crystal	space group	method	result
ordered CdS0.2Se0.8	R3m, no. 160	TASK	computed smallest direct gap 1.996 eV
Cu2YBiO6	R3	PET-OMat-S (machine-learned potential)	elastic stiffness constant C44 49.39 GPa; Poisson's ratio (Voigt–Reuss–Hill average) 0.315; aggregate compressional wave velocity VP 4.987 km/s; transverse elastic wave velocity in the polycrystal 2.593 km/s; θD^el 380.4 K